Calculated properties

Crystal, Space group, Theory, Remark, Formation energy referenced to the P-3m1 phases of Ba5Nb4O15 and Sr5Nb4O15 [meV atom⁻¹]
Ba2Sr3Nb4O15, P3m1, r²SCAN0, doubtful: it includes the strain energy of another functional's geometry, 4.614